Simulation summary

substitutional Cl at the O site in amorphous InGaZnO4, at an O position whose bonds measured 1.83 and 1.85 Å to Ga and 1.96 Å to Zn before the defect was introduced
functional: HISS
remark: a learned potential made the glass; not checked against measurements; one site in one model; the ion has left its site, so it's more like an interstitial near a neutral vacancy
transition level below conduction band (+1/-1): -0.57 eV